DFT results

| compound | system | method | remark | log10 of the rate constant of desorption of the gaseous product in s⁻¹ (250 °C) | log10 of the reaction probability per collision (250 °C) |
|---|---|---|---|---|---|
| amorphous SiO2 film surface with an areal OH density of 4.1/nm² | reaction O-H* + Ru(EtCp)2 → O-Ru(EtCp)* + EtCpH (Ru(EtCp)2 = bis(ethylcyclopentadienyl)ruthenium) at a full inhibitor layer of tris(dimethylamino)(methyl)silane (bound by SiMe(NMe2)3 + H* → SiC5H15N2* + C2H7N; 1.4 per nm²), 1.45 nm² supercell, gas pressure 10 Pa | transition-state theory on rev-vdW-DF2//r²SCAN+rVV10 | not checked against measurements; one patch of a glass that a learned potential made; the slab has a lower form; with estimated vibrations | 7.4 | -24.6 |